| Compound | Symmetry | Functional | Difference between the lowest direct and fundamental band gaps (E_dir − E_g) in DD-r2SCANH [eV] |
|---|---|---|---|
| Cl₂Zr | #166 | DD-r²SCANH with spin-orbit coupling | 0.63 |
| orthorhombic GaLiSe₂ | - | DD-r²SCANH with spin-orbit coupling | 0.00 |
| Cu2GeI4 | P2/m | DD-r²SCANH with spin-orbit coupling | 0.15 |
| K2CdSiO4 | I-4 | DD-r²SCANH with spin-orbit coupling | 0.44 |